DFT results

With DFT (PBEsol), we obtain for a (101)-oriented Y$_4$AgZn surface (space group No. 123) (10.2 Å film) a surface energy of 1.33 J/m2.